DFT results

(1-102)-oriented α-Al₂O₃ with 4.1 HBr/nm² adsorbed on a previously adsorbate-free surface (surface area of 1.22 nm² per cell) was studied in RPBE//r2SCAN+rVV10, where its E_vac(modified) − E_vac(unmodified), each relative to the potential deep in the slab equals 1.85 eV.